First-principles data

(101) surface of α-cristobalite SiO2 with 4.9 Q³ silanols/nm², band of the O-H stretch of weakly hydrogen-bonded OH bonded to Si (the higher in wavenumber of 2 such; one mode per cell) at the reacting site after the step O-H* + BCl3 → O-BCl2* + HCl, 1.6 nm² cell by PBEsol (remark: such values missed their lab check in r2SCAN+rVV10; the product may have lower forms) → harmonic wavenumber 3595 cm-1